Calculated properties

1. Ho2LuNi2 (C2/m), species: H2: r2SCAN energy liberated on incorporation of H2 2.33 eV per molecule, gravimetric H2 uptake in the first step 0.16 %
2. SmLu2Pd2 (R-3), species: H2 O2: r2SCAN energy liberated on incorporation of H2 2.30 eV per molecule, gravimetric H2 uptake in the first step 0.28 %, energy liberated on incorporation of O2 12.75 eV per molecule, gravimetric O2 uptake in the first step 0.6 %